Computed values

Within transition-state theory with Eckart tunneling on PBE0-D3(BJ)//ωB97X-D3(BJ), the gas-phase insertion SiH(N(CH3)2)3 + GeH2 → CH3N(CH3)Si(GeH3)(N(CH3)2)N(CH3)CH3 (remark: the same calculation in ωB97M-V missed its lab check on rates; overstated, as the saddle lies below the reactants; may be far slower at low pressure) is found to have a log₁₀[k∞(100 °C)/(cm³ molec⁻¹ s⁻¹)] of -9.5, a log₁₀[k∞(200 °C)/(cm³ molec⁻¹ s⁻¹)] of -9.6, a log₁₀[k∞(300 °C)/(cm³ molec⁻¹ s⁻¹)] of -10.0 and a log₁₀[k∞(400 °C)/(cm³ molec⁻¹ s⁻¹)] of -10.6.
the gas-phase ligand exchange Rh(CH2CHCH2)(CO)2 + In(CH3)3 → Rh(CH3)(CO)2 + In(CH2CHCH2)(CH3)2 was studied in transition-state theory with Eckart tunneling on ωB97M-V//ωB97X-D3(BJ) (remark: not checked against measurements; in ωB97M-V at 300 °C it's limited by the products' separation, so only an upper bound), where its log₁₀[k∞(100 °C)/(cm³ molec⁻¹ s⁻¹)] equals -30.3, its log₁₀[k∞(200 °C)/(cm³ molec⁻¹ s⁻¹)] equals -25.6, its log₁₀[k∞(300 °C)/(cm³ molec⁻¹ s⁻¹)] equals -22.6 and its log₁₀[k∞(400 °C)/(cm³ molec⁻¹ s⁻¹)] equals -20.6.
Within transition-state theory with Eckart tunneling on PW6B95-D3(BJ)//ωB97X-D3(BJ), the gas-phase addition MoO2(acac)2 + BCl3 → MoO(BCl2O)(acac)2Cl (acac: acetylacetonate) (remark: not checked against measurements; overstated, as the saddle lies below the reactants; may be far slower at low pressure) is found to have a log₁₀[k∞(100 °C)/(cm³ molec⁻¹ s⁻¹)] of -15.2, a log₁₀[k∞(200 °C)/(cm³ molec⁻¹ s⁻¹)] of -15.4, a log₁₀[k∞(300 °C)/(cm³ molec⁻¹ s⁻¹)] of -15.5 and a log₁₀[k∞(400 °C)/(cm³ molec⁻¹ s⁻¹)] of -15.6.
the homogeneous gas-phase protolytic reaction between B(CH3)2(OCH3) and CH3OH producing B(CH3)(OCH3)2 and CH4 was studied in transition-state theory with Eckart tunneling on r²SCAN-D4//ωB97X-D3(BJ) (remark: the same calculation in ωB97M-V missed its lab check on rates), where its log₁₀[k∞(100 °C)/(cm³ molec⁻¹ s⁻¹)] equals -28.8, its log₁₀[k∞(200 °C)/(cm³ molec⁻¹ s⁻¹)] equals -26.0, its log₁₀[k∞(300 °C)/(cm³ molec⁻¹ s⁻¹)] equals -24.1 and its log₁₀[k∞(400 °C)/(cm³ molec⁻¹ s⁻¹)] equals -22.6.
the gas-phase ligand exchange MoHCp(CO)3 + SiH2Cl2 → MoCpCl(CO)3 + SiH3Cl was studied in transition-state theory with Eckart tunneling on ωB97M-V//ωB97X-D3(BJ) (remark: not checked against measurements; part of the path wasn't followed, so the barrier may be higher), where its log₁₀[k∞(100 °C)/(cm³ molec⁻¹ s⁻¹)] equals -36.7, its log₁₀[k∞(200 °C)/(cm³ molec⁻¹ s⁻¹)] equals -32.1, its log₁₀[k∞(300 °C)/(cm³ molec⁻¹ s⁻¹)] equals -29.1 and its log₁₀[k∞(400 °C)/(cm³ molec⁻¹ s⁻¹)] equals -27.0.
the gas-phase protolysis TaH3Cp2 + HCOOH → TaH3(HCOO)Cp + CpH was studied in transition-state theory with Eckart tunneling on PBE0-D3(BJ)//ωB97X-D3(BJ) (remark: the same calculation in ωB97M-V missed its lab check on rates; part of the path wasn't followed, so the barrier may be higher), where its log₁₀[k∞(100 °C)/(cm³ molec⁻¹ s⁻¹)] equals -34.3, its log₁₀[k∞(200 °C)/(cm³ molec⁻¹ s⁻¹)] equals -30.0, its log₁₀[k∞(300 °C)/(cm³ molec⁻¹ s⁻¹)] equals -27.2 and its log₁₀[k∞(400 °C)/(cm³ molec⁻¹ s⁻¹)] equals -25.2.
the vapor-phase ligand metathesis of RuOF4 with SiH2I2 giving RuOF3I and SiH2FI was studied in transition-state theory with Eckart tunneling on ωB97M-V//ωB97X-D3(BJ) (remark: not checked against measurements), where its log₁₀[k∞(100 °C)/(cm³ molec⁻¹ s⁻¹)] equals -18.8, its log₁₀[k∞(200 °C)/(cm³ molec⁻¹ s⁻¹)] equals -18.0, its log₁₀[k∞(300 °C)/(cm³ molec⁻¹ s⁻¹)] equals -17.4 and its log₁₀[k∞(400 °C)/(cm³ molec⁻¹ s⁻¹)] equals -17.0.
the gas-phase oxidative addition Pt(CH3)2 + HF → PtH(CH3)2F was studied in transition-state theory with Eckart tunneling on CCSD(T)//ωB97X-D3(BJ) (remark: the same calculation in ωB97M-V missed its lab check on rates; may be far slower at low pressure; its basis overbinds saddles with such heavy atoms, so the barrier is probably too low), where its log₁₀[k∞(100 °C)/(cm³ molec⁻¹ s⁻¹)] equals -20.6, its log₁₀[k∞(200 °C)/(cm³ molec⁻¹ s⁻¹)] equals -18.9, its log₁₀[k∞(300 °C)/(cm³ molec⁻¹ s⁻¹)] equals -17.8 and its log₁₀[k∞(400 °C)/(cm³ molec⁻¹ s⁻¹)] equals -17.0.
the gas-phase protolysis Rh(EtCp)(CO)2 + CH3SH → Rh(CH3S)(CO)2 + EtCpH (EtCpH: 1-ethylcyclopentadiene) was studied in transition-state theory with Eckart tunneling on PW6B95-D3(BJ)//ωB97X-D3(BJ) (remark: the same calculation in ωB97M-V missed its lab check on rates; part of the path wasn't followed, so the barrier may be higher), where its log₁₀[k∞(100 °C)/(cm³ molec⁻¹ s⁻¹)] equals -25.5, its log₁₀[k∞(200 °C)/(cm³ molec⁻¹ s⁻¹)] equals -23.3, its log₁₀[k∞(300 °C)/(cm³ molec⁻¹ s⁻¹)] equals -21.8 and its log₁₀[k∞(400 °C)/(cm³ molec⁻¹ s⁻¹)] equals -20.7.
Within transition-state theory with Eckart tunneling on r²SCAN-D4//ωB97X-D3(BJ), the vapor-phase ligand metathesis of GeH3CH3 with Al(CH3)3 giving GeH2(CH3)2 and AlH(CH3)2 (remark: not checked against measurements) is found to have a log₁₀[k∞(100 °C)/(cm³ molec⁻¹ s⁻¹)] of -27.9, a log₁₀[k∞(200 °C)/(cm³ molec⁻¹ s⁻¹)] of -25.1, a log₁₀[k∞(300 °C)/(cm³ molec⁻¹ s⁻¹)] of -23.2 and a log₁₀[k∞(400 °C)/(cm³ molec⁻¹ s⁻¹)] of -21.9.
Within transition-state theory with Eckart tunneling on PW6B95-D3(BJ)//ωB97X-D3(BJ), the vapor-phase ligand metathesis of Mo(CH2CHCH2)4 with SiH2Cl2 giving Mo(CH2CHCH2)3Cl and SiH2ClCH2CHCH2 (remark: not checked against measurements; part of the path wasn't followed, so the barrier may be higher) is found to have a log₁₀[k∞(100 °C)/(cm³ molec⁻¹ s⁻¹)] of -31.5, a log₁₀[k∞(200 °C)/(cm³ molec⁻¹ s⁻¹)] of -27.9, a log₁₀[k∞(300 °C)/(cm³ molec⁻¹ s⁻¹)] of -25.5 and a log₁₀[k∞(400 °C)/(cm³ molec⁻¹ s⁻¹)] of -23.8.
the gas-phase abstraction reaction of Cl atoms with IrH(CO)4 to give Ir(CO)4 and HCl was studied in transition-state theory with Eckart tunneling on PW6B95-D3(BJ)//ωB97X-D3(BJ) (remark: not checked against measurements; in ωB97M-V at 300 °C it's limited by collisions, so only an upper bound; overstated, as the saddle lies below the reactants; strong spin-orbit coupling is left out), where its log₁₀[k∞(100 °C)/(cm³ molec⁻¹ s⁻¹)] equals -9.4, its log₁₀[k∞(200 °C)/(cm³ molec⁻¹ s⁻¹)] equals -9.4, its log₁₀[k∞(300 °C)/(cm³ molec⁻¹ s⁻¹)] equals -9.3 and its log₁₀[k∞(400 °C)/(cm³ molec⁻¹ s⁻¹)] equals -9.3.
Within transition-state theory with Eckart tunneling on CCSD(T)//ωB97X-D3(BJ), the homogeneous gas-phase protolytic reaction between AlH(CH3)F and HF producing AlHF2 and CH4 (remark: the same calculation in ωB97M-V missed its lab check on rates; overstated, as the saddle lies below the reactants) is found to have a log₁₀[k∞(100 °C)/(cm³ molec⁻¹ s⁻¹)] of -11.0, a log₁₀[k∞(200 °C)/(cm³ molec⁻¹ s⁻¹)] of -11.4, a log₁₀[k∞(300 °C)/(cm³ molec⁻¹ s⁻¹)] of -11.6 and a log₁₀[k∞(400 °C)/(cm³ molec⁻¹ s⁻¹)] of -11.8.
Within transition-state theory with Eckart tunneling on r²SCAN-D4//ωB97X-D3(BJ), the gas-phase ligand exchange CoCl2 + Al(N(CH3)2)3 → Co(N(CH3)2)Cl + Al(N(CH3)2)2Cl (remark: not checked against measurements; in ωB97M-V at 300 °C it's limited by collisions, so only an upper bound; part of the path wasn't followed, so the barrier may be higher; overstated, as the saddle lies below the reactants; the pair may be trapped as a complex) is found to have a log₁₀[k∞(100 °C)/(cm³ molec⁻¹ s⁻¹)] of -9.6, a log₁₀[k∞(200 °C)/(cm³ molec⁻¹ s⁻¹)] of -9.5, a log₁₀[k∞(300 °C)/(cm³ molec⁻¹ s⁻¹)] of -9.5 and a log₁₀[k∞(400 °C)/(cm³ molec⁻¹ s⁻¹)] of -9.5.
the gas-phase insertion MoO2Br2 + SiHCl → MoO2(SiHBrCl)Br was studied in transition-state theory with Eckart tunneling on CCSD(T)//ωB97X-D3(BJ) (remark: the same calculation in ωB97M-V missed its lab check on rates; in ωB97M-V at 300 °C it's limited by collisions, so only an upper bound; overstated, as the saddle lies below the reactants; may be far slower at low pressure; its basis overbinds saddles with such heavy atoms, so the barrier is probably too low), where its log₁₀[k∞(100 °C)/(cm³ molec⁻¹ s⁻¹)] equals -9.5, its log₁₀[k∞(200 °C)/(cm³ molec⁻¹ s⁻¹)] equals -9.5, its log₁₀[k∞(300 °C)/(cm³ molec⁻¹ s⁻¹)] equals -9.4 and its log₁₀[k∞(400 °C)/(cm³ molec⁻¹ s⁻¹)] equals -9.4.
Within transition-state theory with Eckart tunneling on r²SCAN-D4//ωB97X-D3(BJ), the homogeneous gas-phase protolytic reaction between TiBr4 and PH3 producing Ti(PH2)Br3 and HBr (remark: the same calculation in ωB97M-V missed its lab check on rates) is found to have a log₁₀[k∞(100 °C)/(cm³ molec⁻¹ s⁻¹)] of -32.4, a log₁₀[k∞(200 °C)/(cm³ molec⁻¹ s⁻¹)] of -28.2, a log₁₀[k∞(300 °C)/(cm³ molec⁻¹ s⁻¹)] of -25.4 and a log₁₀[k∞(400 °C)/(cm³ molec⁻¹ s⁻¹)] of -23.4.
Within transition-state theory with Eckart tunneling on ωB97M-V//ωB97X-D3(BJ), the gas-phase reaction Hf(CH3)2Cp2 + Si(OH)3(Si(OH)3) → Hf(Si(OH)3)(CH3)2Cp + Si(OH)3(cyclo[CHCHCHCHCH]) (second reactant: a molecular model of an oxygen vacancy, which is an Si-Si bond; surface modeled: silica) (remark: not checked against measurements; another of the model's groups binds in the highest saddle, which may lie too low; part of the path wasn't followed, so the barrier may be higher; a far lower saddle may exist) is found to have a log₁₀[k∞(100 °C)/(cm³ molec⁻¹ s⁻¹)] of -35.6, a log₁₀[k∞(200 °C)/(cm³ molec⁻¹ s⁻¹)] of -31.8, a log₁₀[k∞(300 °C)/(cm³ molec⁻¹ s⁻¹)] of -29.3 and a log₁₀[k∞(400 °C)/(cm³ molec⁻¹ s⁻¹)] of -27.6.
Within transition-state theory with Eckart tunneling on PBE0-D3(BJ)//ωB97X-D3(BJ), the gas-phase protolysis Ta(CH3)3Cl2 + HBr → Ta(CH3)2BrCl2 + CH4 (remark: the same calculation in ωB97M-V missed its lab check on rates) is found to have a log₁₀[k∞(100 °C)/(cm³ molec⁻¹ s⁻¹)] of -16.7, a log₁₀[k∞(200 °C)/(cm³ molec⁻¹ s⁻¹)] of -16.0, a log₁₀[k∞(300 °C)/(cm³ molec⁻¹ s⁻¹)] of -15.5 and a log₁₀[k∞(400 °C)/(cm³ molec⁻¹ s⁻¹)] of -15.1.
Within transition-state theory with Eckart tunneling on r²SCAN-D4//ωB97X-D3(BJ), the gas-phase insertion SiBr4 + GeH2 → GeH2BrSiBr3 (remark: the same calculation in ωB97M-V missed its lab check on rates; overstated, as the saddle lies below the reactants; may be far slower at low pressure) is found to have a log₁₀[k∞(100 °C)/(cm³ molec⁻¹ s⁻¹)] of -11.7, a log₁₀[k∞(200 °C)/(cm³ molec⁻¹ s⁻¹)] of -12.1, a log₁₀[k∞(300 °C)/(cm³ molec⁻¹ s⁻¹)] of -12.4 and a log₁₀[k∞(400 °C)/(cm³ molec⁻¹ s⁻¹)] of -12.5.
Within transition-state theory with Eckart tunneling on r²SCAN-D4//ωB97X-D3(BJ), the homogeneous gas-phase protolytic reaction between Ta(CH3)(OH)2Cl2 and H2O producing Ta(OH)3Cl2 and CH4 (remark: the same calculation in ωB97M-V missed its lab check on rates) is found to have a log₁₀[k∞(100 °C)/(cm³ molec⁻¹ s⁻¹)] of -14.6, a log₁₀[k∞(200 °C)/(cm³ molec⁻¹ s⁻¹)] of -14.4, a log₁₀[k∞(300 °C)/(cm³ molec⁻¹ s⁻¹)] of -14.3 and a log₁₀[k∞(400 °C)/(cm³ molec⁻¹ s⁻¹)] of -14.1.
the gas-phase reaction CoCp(CO)2 + SiCl(OSiH3)3 → CoCl(CO)2 + Si(OSiH3)3(cyclo[CHCHCHCHCH]) (second reactant: a molecular model of a chloride; surface modeled: silica) was studied in transition-state theory with Eckart tunneling on r²SCAN-D4//ωB97X-D3(BJ) (remark: not checked against measurements; needs a change of spin, so may be far slower; another path, which needs no crossing of spins, may set the rate), where its log10 k_HPL (triplet pathway, T = 100 °C, k in cm³/molecule/s) equals -42.0, its log10 k_HPL (triplet pathway, T = 200 °C, k in cm³/molecule/s) equals -36.5, its log10 k_HPL (triplet pathway, T = 300 °C, k in cm³/molecule/s) equals -32.9 and its log10 k_HPL (triplet pathway, T = 400 °C, k in cm³/molecule/s) equals -30.3.
Within transition-state theory with Eckart tunneling on ωB97M-V//ωB97X-D3(BJ), the gas-phase protolysis GeCl4 + CH3CH2OH → GeCl3OCH2CH3 + HCl (remark: this method missed its lab check on rates) is found to have a log₁₀[k∞(100 °C)/(cm³ molec⁻¹ s⁻¹)] of -23.5, a log₁₀[k∞(200 °C)/(cm³ molec⁻¹ s⁻¹)] of -21.6, a log₁₀[k∞(300 °C)/(cm³ molec⁻¹ s⁻¹)] of -20.4 and a log₁₀[k∞(400 °C)/(cm³ molec⁻¹ s⁻¹)] of -19.5.
the gas-phase abstraction Ti(N(CH3)2)3Cp + CH3 → Ti(CH3NCH2)(N(CH3)2)2Cp + CH4 was studied in transition-state theory with Eckart tunneling on r²SCAN-D4//ωB97X-D3(BJ) (remark: not checked against measurements), where its log₁₀[k∞(100 °C)/(cm³ molec⁻¹ s⁻¹)] equals -15.1, its log₁₀[k∞(200 °C)/(cm³ molec⁻¹ s⁻¹)] equals -14.9, its log₁₀[k∞(300 °C)/(cm³ molec⁻¹ s⁻¹)] equals -14.6 and its log₁₀[k∞(400 °C)/(cm³ molec⁻¹ s⁻¹)] equals -14.4.
Within transition-state theory with Eckart tunneling on PBE0-D3(BJ)//ωB97X-D3(BJ), the oxidative addition reaction Pt(CH2CHCH2)2 + SiHCl3 → PtH(CH2CHCH2)2(SiCl3) in the gas phase (remark: the same calculation in ωB97M-V missed its lab check on rates; may be far slower at low pressure) is found to have a log₁₀[k∞(100 °C)/(cm³ molec⁻¹ s⁻¹)] of -18.9, a log₁₀[k∞(200 °C)/(cm³ molec⁻¹ s⁻¹)] of -18.1, a log₁₀[k∞(300 °C)/(cm³ molec⁻¹ s⁻¹)] of -17.6 and a log₁₀[k∞(400 °C)/(cm³ molec⁻¹ s⁻¹)] of -17.2.